Within LAK on r2SCAN geometries, an O atom (bonded to 3 In and 1 Ga; 3.09 Å from the defect) (the higher in coupling of 2 such) at interstitial H (charge +1; as a hydroxyl; nearest metals Ga at 2.4 Å, In at 2.6 Å, Ga at 2.7 Å, Ga at 3.1 Å and Ga at 3.2 Å) in amorphous multicomponent oxide with In, Ga and Zn cations in a mole ratio of 3:2:1 (remark: such values missed their lab check; a learned potential made the glass; includes a lasting rearrangement of the glass) is found to have a nuclear quadrupole coupling constant C_Q of ¹⁷O of 3.45 MHz.
Within r2SCAN meta-GGA, an O atom (neighbours Zn at 1.89 Å (which has 3 O), Zn at 1.95 Å (4 O), Zn at 1.97 Å (5 O), In at 2.14 Å (5 O); 2.17 Å from the defect) at an O vacancy (charge 0; the missing O was bonded to 1 In and 3 Zn; nearest metals In at 1.7 Å, Zn at 1.8 Å, Zn at 2.1 Å, Zn at 2.5 Å and In at 3.3 Å) in amorphous indium zinc oxide with an atomic In:Zn ratio of 1:3 (remark: such values missed their lab check; a learned potential made the glass; it may ionize in a larger cell) is found to have a nuclear quadrupole coupling constant C_Q of ¹⁷O of -2.04 MHz and an asymmetry η_Q of the quadrupole coupling tensor of 0.45.